Computed values

PBEsol run on tetragonal Hf₂Si (I4/mcm), (100) facet, 9.8 Å thin film finished: DOS within ~0.2 eV of EF = 0.703 states/eV per atom
LDA run on monoclinic Hg₂SeS (Cm) (remark: doubtful: it includes the strain energy of another functional's geometry) finished: E_form = -0.24 eV per atom
WC run on monoclinic Li₂AlPt₃Pd₆ (C2/m) (remark: doubtful: it includes the strain energy of another functional's geometry) finished: E_form = -0.41 eV per atom
HSE06 run on orthorhombic Ir₂RhAl₈ (Immm) finished: theoretical E_gap = 0.00 eV
PBEsol run on cubic Fr₂NaFeCl₆ (Fm-3m) (remark: without LO-TO splitting) finished: highest-frequency Γ mode without LO–TO splitting = 278 cm-1
PBEsol run on tetragonal NbIr (P4/mmm), Nb-site Cd (Cd(Nb)), 1 out of 16 finished: substitution energy = 1.57 eV
r2SCAN+D3(BJ)-ATM run on monoclinic Ca₃V₂O₈ (C2/m), vanadium-site Ge (Ge(V)), 1 out of 8 finished: cell spin magnetic moment = 1 μ_B, largest on-site spin moment = 0.708 μ_B
MGGAC run on TiTe3 (P21/m) finished: DOS within ~0.4 eV of EF = 0.285 states/eV per atom